Computed values

Formula, Symmetry, Method, Result
Bi2Ca4Sb, I-42d, r²SCAN+rVV10, bare intraband plasma frequency ħω_p 1.88 eV; minimum unscreened ħω_p over polarizations 1.80 eV; first (lowest) plasmon energy 12.79 eV; percentage of solar radiation absorbed by an opaque slab 66 %; VLT (10 nm film) 47 %; spectral extent of optical hyperbolicity 0.00 eV
AlPtFe, Cmcm, r²SCAN, bare intraband plasma frequency ħω_p 5.47 eV; minimum unscreened ħω_p over polarizations 3.91 eV; first (lowest) plasmon energy 19.85 eV; −ε_1/ε_2 at 633 nm 0.39; percentage of solar radiation absorbed by an opaque slab 39 %; VLT (10 nm film) 31 %